DFT results

crystal	method	remark	result
gas-phase oxidative addition MoCp2 + GeH4 → MoH(GeH3)Cp2	ωB97M-V//ωB97X-D3(BJ)	spin-contaminated	Eckart tunneling factor at the highest transition state (100 °C, singlet path) 1; Eckart tunneling factor at the highest transition state (200 °C, singlet path) 1; Eckart tunneling factor at the highest transition state (300 °C, singlet path) 1; Eckart tunneling factor at the highest transition state (400 °C, singlet path) 1
the gas-phase protolysis SnCl4 + CH3SH → Sn(CH3S)Cl3 + HCl	ωB97M-V//ωB97X-D3(BJ)	-	Eckart tunneling factor at the highest transition state (100 °C) 1.5; Eckart tunneling factor at the highest transition state (200 °C) 1.3; Eckart tunneling factor at the highest transition state (300 °C) 1.2; Eckart tunneling factor at the highest transition state (400 °C) 1.1
protonolysis reaction GeCl<sub>3</sub>OCH<sub>3</sub>(g) + CH<sub>3</sub>OH(g) → GeCl<sub>2</sub>(OCH<sub>3</sub>)<sub>2</sub>(g) + HCl(g)	ωB97M-V//ωB97X-D3(BJ)	-	Eckart tunneling factor at the highest transition state (100 °C) 1; Eckart tunneling factor at the highest transition state (200 °C) 1; Eckart tunneling factor at the highest transition state (300 °C) 1; Eckart tunneling factor at the highest transition state (400 °C) 1
protonolysis reaction GeCl<sub>4</sub>(g) + HN(CH<sub>3</sub>)<sub>2</sub>(g) → GeCl<sub>3</sub>N(CH<sub>3</sub>)<sub>2</sub>(g) + HCl(g)	ωB97M-V//ωB97X-D3(BJ)	-	Eckart tunneling factor at the highest transition state (100 °C) 0.88; Eckart tunneling factor at the highest transition state (200 °C) 0.90; Eckart tunneling factor at the highest transition state (300 °C) 0.91; Eckart tunneling factor at the highest transition state (400 °C) 0.92